cubic diamond (carbon), Au at a substitutional site, charge -2, spin 1/2, about Cs symmetry, nucleus: C with 4 C at 1.52 to 1.55 Å, 2.32 Å from the atom with the most spin by PBEsol on HSE06 geometries → carbon-13 contact hyperfine coupling 26.0 MHz, dipolar ¹³C hyperfine coupling constant T (A∥ = a$_{iso}$ + 2T) 2.45 MHz, atomic spin population (Voronoi partitioning) 0.022 electrons
4H-silicon carbide, Be-for-Si substitution next to a B-for-C substitution, 4H polytype, charge 0, spin 1/2, on the hexagonal site of Si and the quasi-cubic site of C, about Cs symmetry, nucleus: C with 4 Si at 1.87 to 1.90 Å, 3.12 Å from the atom with the most spin, mean of 2 alike by r2SCAN on HSE06 geometries (remark: this charge is never the stable one; probably depends on the cell's size; in a test radical the isotropic part was over 25% off the all-electron value) → carbon-13 contact hyperfine coupling 5.87 MHz, dipolar ¹³C hyperfine coupling constant T (A∥ = a$_{iso}$ + 2T) 4.23 MHz